MACE-MPA-0 (machine-learned potential) gives TiCr2Ag2Se6 (P-31m, trigonal) (remark: without LO-TO splitting) a top zone-centre optical mode of 236 cm-1.
hybrid DFT (HSE06) predicts that PbInPt10 (Pmmm, orthorhombic) has an E_form of -0.2 eV atom⁻¹.
PET-OMat-S (machine-learned potential) predicts that Nb3HfO6 (R-3, rhombohedral) has an elastic stiffness coefficient c44 of 75.67 GPa, a Voigt-Reuss-Hill Poisson ratio ν_VRH of 0.306, a polycrystalline longitudinal sound velocity of 5.953 km s⁻¹, a shear sound speed (polycrystalline) of 3.147 km s⁻¹ and a Debye temperature (elastic) of 430.8 K.
DFT (LDA) predicts that AlCoRuTa (Pmmm, orthorhombic) has an E_form of -0.5 eV atom⁻¹.
DFT (r2SCAN) predicts that ramsdellite-type TiO2 (+3% strain along [010], no Poisson relaxation) has a directionally averaged hole effective mass (harmonic mean) of 1.628 m_e, an energy relative to the unstrained structure of 11.10 meV per atom and a uniaxial stress (tension positive) of 10.07 GPa. Measurements on unstrained TiO2 (anatase, I41/amd) find a hole mass of 0.8 m_e (298 K).
r2SCAN+rVV10 gives Ni3Te4 (R-3m, rhombohedral) a theoretical density of 7.768 g/cc, an average nearest-neighbour interatomic distance of 2.514 angstrom, an a-axis length of 3.827 angstrom, a unit cell dimension c of 34.70 angstrom and an average of the 3 shortest interatomic distances from the Te site of 2.527 angstrom.
DFT (r2SCAN) predicts that InZr3 (P63/mmc, hexagonal) has a theoretical density of 7.177 g/cc, an average nearest-neighbour interatomic distance of 3.125 angstrom, an a-axis length of 6.317 angstrom, a unit cell dimension c of 5.202 angstrom and an average of the 12 shortest interatomic distances from the Zr site of 3.170 angstrom.
DFT-PBEsol gives Cu2YSi2 (I4/mmm, tetragonal) (under an applied pressure of 16 GPa) a near-Fermi-level density of states (DOS, window half-width ≈ 0.2 eV) of 0.221 states/eV per atom.